Q: What does r2SCAN+D3(BJ) give for rhombohedral Bi2Te3 [R-3m] (-3% uniaxial strain along [11-20])?
A: The minimum optical phonon frequency ω$_{min}$ at the Γ point (imaginary modes negative) is 38.53 cm⁻¹.

Task: estimate the PBEsol result for CaF$_6$Ge [R-3, #148] (at the lattice parameters of SrGeF$_6$).
Answer: minimum optical phonon frequency ω$_{min}$ at the Γ point (imaginary modes negative) 33.03 cm⁻¹, average ε$_∞$ 1.923, long-wavelength refractive index n$_∞$ averaged over polarisation directions 1.387 and birefringence Δn (n$_e$ − n$_o$) 0.009

Task: estimate the r2SCAN result for Hg$_2$SeTe$_3$Zn$_2$ [P3m1, #156] (-1.6% isotropic strain within the (10-10) plane).
Answer: minimum optical phonon frequency ω$_{min}$ at the Γ point (imaginary modes negative) 17.07 cm⁻¹

Task: estimate the r2SCAN+D3(BJ) result for 3R-S$_2$W [R3m, #160] (shear strain of +4.5% between the [11-20] and [0001] directions).
Answer: minimum optical phonon frequency ω$_{min}$ at the Γ point (imaginary modes negative) 298.4 cm⁻¹

Task: estimate the PBEsol result for B$_3$N$_2$Sb [P3m1, #156].
Answer: minimum optical phonon frequency ω$_{min}$ at the Γ point (imaginary modes negative) 84.97 cm⁻¹

Task: estimate the rVV10 result for Al$_2$O$_{11}$Sn$_4$ [P-1, #2].
Answer: minimum optical phonon frequency ω$_{min}$ at the Γ point (imaginary modes negative) 69.42 cm⁻¹

Q: What does r2SCAN give for MgO$_5$Sr$_4$ [I4/mmm, #139]?
A: The minimum optical phonon frequency ω$_{min}$ at the Γ point (imaginary modes negative) is -234.9 cm⁻¹, the average ε$_∞$ is 3.522, the long-wavelength refractive index n$_∞$ averaged over polarisation directions is 1.877 and the birefringence Δn (n$_e$ − n$_o$) is -0.002.

Q: What does PBEsol give for PbTe2 [I4/mcm] (+4.5% shear strain between [110] and [001])?
A: The minimum optical phonon frequency ω$_{min}$ at the Γ point (imaginary modes negative) is -30.80 cm⁻¹.

Task: estimate the r2SCAN result for La$_2$PSb [P4/mmm, #123].
Answer: minimum optical phonon frequency ω$_{min}$ at the Γ point (imaginary modes negative) 64.93 cm⁻¹

Task: estimate the PET-OMat-S (machine-learned potential) result for CdZnTe2 [Pmm2] (+1% biaxial strain in the (001) plane).
Answer: minimum optical phonon frequency ω$_{min}$ at the Γ point (imaginary modes negative) 28.97 cm⁻¹

Task: estimate the PBEsol result for PbSe$_3$TeZn$_3$ [R3m, #160] (at the lattice parameters of CdZn$_3$Se$_3$Te).
Answer: minimum optical phonon frequency ω$_{min}$ at the Γ point (imaginary modes negative) -27.47 cm⁻¹

Task: estimate the r2SCAN result for Ca$_2$Hf$_3$O$_8$ [C2/m, #12] (shear strain of +1.5% between the [100] and [010] directions).
Answer: minimum optical phonon frequency ω$_{min}$ at the Γ point (imaginary modes negative) 88.40 cm⁻¹, average ε$_∞$ 3.600 and long-wavelength refractive index n$_∞$ averaged over polarisation directions 1.897

Task: estimate the HSE12s result for GeS$_5$Sr$_4$ [I4, #79].
Answer: minimum optical phonon frequency ω$_{min}$ at the Γ point (imaginary modes negative) -49.27 cm⁻¹

Q: What does MACE-MPA-0 (machine-learned potential) give for CaLa2SnO6 [R3]?
A: The minimum optical phonon frequency ω$_{min}$ at the Γ point (imaginary modes negative) is 110.8 cm⁻¹.

Task: estimate the SevenNet-0 (machine-learned potential) result for Pd5Pt [Cmmm].
Answer: minimum optical phonon frequency ω$_{min}$ at the Γ point (imaginary modes negative) 72.88 cm⁻¹

Task: estimate the r2SCAN result for Hg$_3$MgS$_2$Te$_2$ [R3m, #160] ((0001)-plane biaxial strain: +2%, cell clamped out of plane).
Answer: minimum optical phonon frequency ω$_{min}$ at the Γ point (imaginary modes negative) 17.26 cm⁻¹

Task: estimate the PBEsol result for AlSe$_3$TeTlZn [P1, #1].
Answer: minimum optical phonon frequency ω$_{min}$ at the Γ point (imaginary modes negative) 54.23 cm⁻¹

Task: estimate the PET-OMAD-S (machine-learned potential) result for Pt2Mo-type MoNi$_2$ (-1.5% isotropic strain within the (001) plane).
Answer: minimum optical phonon frequency ω$_{min}$ at the Γ point (imaginary modes negative) 179.9 cm⁻¹

Task: estimate the PET-MAD-S 1.6 (machine-learned potential) result for γ′-Co$_3$Ta (-0.75% isotropic strain within the (001) plane).
Answer: minimum optical phonon frequency ω$_{min}$ at the Γ point (imaginary modes negative) 175.5 cm⁻¹

Task: estimate the PBEsol result for AlGaZn$_4$ [Pmmm, #47].
Answer: minimum optical phonon frequency ω$_{min}$ at the Γ point (imaginary modes negative) 63.04 cm⁻¹

Q: What does rVV10 give for GeTe [I4/m, #87]?
A: The minimum optical phonon frequency ω$_{min}$ at the Γ point (imaginary modes negative) is 30.01 cm⁻¹.

Q: What does PBEsol give for B$_3$In$_2$N$_5$ [I-4m2, #119]?
A: The minimum optical phonon frequency ω$_{min}$ at the Γ point (imaginary modes negative) is 40.76 cm⁻¹.

Task: estimate the PET-MAD-S 1.6 (machine-learned potential) result for Al$_3$Au$_4$Zn [P4/mmm, #123].
Answer: minimum optical phonon frequency ω$_{min}$ at the Γ point (imaginary modes negative) 23.47 cm⁻¹

Task: estimate the PBEsol result for AlO$_6$SbSr$_2$ [I4/m, #87].
Answer: minimum optical phonon frequency ω$_{min}$ at the Γ point (imaginary modes negative) 23.45 cm⁻¹